Computed values

r²SCAN+D4 run on La2TeI2 (space group R-3m), orbitals: I La Te finished: share of Te p in the states at a free layer's Fermi level = 1 %